First-principles data

HSE06 on r2SCAN geometries run on amorphous phase of InGaZnO4 (3 K/ps quench), O atom (bonded to 2 Ga and 1 Zn at 1.82 to 1.95 Å), defect-free, quenched sample 5 (remark: such values missed their lab check; a learned potential made the glass) finished: ¹⁷O quadrupolar coupling constant C_Q = 5.29 MHz
LAK on r2SCAN geometries run on amorphous In-Ga-Zn oxide (In:Ga:Zn = 2:1:2), O atom (bonded to 3 In; 2.73 Å from the defect) at interstitial H (charge +1; as a hydroxyl; nearest metals Ga at 2.3 Å, Ga at 2.3 Å, Zn at 2.7 Å, In at 2.8 Å and Zn at 3.0 Å) (remark: such values missed their lab check; a learned potential made the glass) finished: ¹⁷O quadrupolar coupling constant C_Q = 5.31 MHz
LAK on r2SCAN geometries run on amorphous indium gallium zinc oxide with an atomic ratio of In:Ga:Zn = 4:1:1, O atom (bonded to 3 In and 1 Zn at 2.01 to 2.23 Å), defect-free, quenched sample 3 (remark: such values missed their lab check; a learned potential made the glass) finished: ¹⁷O quadrupolar coupling constant C_Q = 3.13 MHz
HSE06 on r2SCAN geometries run on amorphous In-Ga-Zn oxide (In:Ga:Zn = 4:2:3), O atom (bonded to 2 Ga and 2 Zn at 1.94 to 2.05 Å), defect-free, quenched sample 1 (remark: such values missed their lab check; a learned potential made the glass) finished: ¹⁷O quadrupolar coupling constant C_Q = -1.95 MHz
HSE06 on r2SCAN geometries run on amorphous indium gallium zinc oxide with an atomic ratio of In:Ga:Zn = 1:3:2, O atom (bonded to 2 Ga and 1 Zn; 2.72 Å from the defect) at an O vacancy (charge 0; the missing O was bonded to 2 In, 1 Ga and 1 Zn; nearest metals In at 1.8 Å, In at 1.9 Å, Ga at 2.2 Å, Zn at 2.5 Å and Ga at 3.6 Å) (remark: such values missed their lab check; a learned potential made the glass) finished: ¹⁷O quadrupolar coupling constant C_Q = -3.45 MHz
LAK on r2SCAN geometries run on amorphous indium gallium zinc oxide with an atomic ratio of In:Ga:Zn = 2:1:1, O atom (bonded to 1 In, 1 Ga and 1 Zn at 1.90 to 2.05 Å), defect-free, quenched sample 3 (remark: such values missed their lab check; a learned potential made the glass) finished: ¹⁷O quadrupolar coupling constant C_Q = 5.46 MHz
LAK on r2SCAN geometries run on amorphous indium gallium zinc oxide with an atomic ratio of In:Ga:Zn = 3:1:1, O atom (bonded to 4 In; 2.84 Å from the defect) at interstitial H (charge +1; as a hydroxyl; nearest metals In at 2.6 Å, In at 2.6 Å, In at 2.8 Å, In at 2.9 Å and In at 3.1 Å) (remark: such values missed their lab check; a learned potential made the glass) finished: ¹⁷O quadrupolar coupling constant C_Q = 1.70 MHz
HSE06 on r2SCAN geometries run on amorphous In-Zn oxide (In:Zn = 1:1), O atom (bonded to 2 In and 1 Zn; to 3 In and 1 Zn without the defect; 3.39 Å from the defect) at an O vacancy (charge 0; the missing O was bonded to 3 In and 1 Zn; nearest metals Zn at 1.8 Å, In at 2.0 Å, In at 2.5 Å, In at 2.7 Å and Zn at 2.8 Å) (remark: such values missed their lab check; a learned potential made the glass) finished: ¹⁷O quadrupolar coupling constant C_Q = 3.31 MHz
LAK on r2SCAN geometries run on amorphous In-Ga oxide (In:Ga = 1:2), O atom (bonded to 3 Ga; 2.12 Å from the defect) at an O vacancy (charge +2; the missing O was bonded to 1 In and 2 Ga; nearest metals In at 1.9 Å, Ga at 2.0 Å, Ga at 2.1 Å, In at 3.3 Å and In at 3.4 Å) (remark: such values missed their lab check; a learned potential made the glass; includes a lasting rearrangement of the glass; the sign means little, as η is near 1) finished: ¹⁷O quadrupolar coupling constant C_Q = -3.79 MHz
LAK on r2SCAN geometries run on amorphous Ga-Zn oxide (Ga:Zn = 2:1), O atom (bonded to 2 Ga and 1 Zn at 1.80 to 1.98 Å), defect-free, quenched sample 1 (remark: such values missed their lab check; a learned potential made the glass; the sign means little, as η is near 1) finished: ¹⁷O quadrupolar coupling constant C_Q = 4.46 MHz
HSE06 on r2SCAN geometries run on indium gallium oxide (amorphous, 3 In per 1 Ga), O atom (of a hydroxyl; neighbours In at 2.15 Å (which has 6 O), In at 2.27 Å (5 O); H at 0.967 Å; 0.97 Å from the defect) at interstitial H (charge -1; as a hydroxyl; nearest metals In at 2.5 Å, In at 2.7 Å, In at 2.7 Å, In at 2.7 Å and In at 2.8 Å) (remark: such values missed their lab check; a learned potential made the glass; it may ionize in a larger cell; metals trap two of the electrons, and in HSE06 such forms are almost never as stable as charge +1; the sign means little, as η is near 1) finished: ¹⁷O quadrupolar coupling constant C_Q = -5.86 MHz, asymmetry η_Q of the quadrupole coupling tensor = 0.96
r2SCAN run on gallium zinc oxide (amorphous, 5 Ga per 1 Zn), O atom (bonded to 3 Ga; 2.69 Å from the defect) at interstitial H (charge -1; as a hydroxyl; nearest metals Ga at 2.6 Å, Zn at 2.7 Å, Ga at 3.1 Å, Ga at 3.2 Å and Ga at 3.3 Å) (remark: such values missed their lab check; a learned potential made the glass; metals trap two of the electrons, and in HSE06 such forms are almost never as stable as charge +1; includes a lasting rearrangement of the glass) finished: ¹⁷O quadrupolar coupling constant C_Q = 4.62 MHz, asymmetry η_Q of the quadrupole coupling tensor = 0.17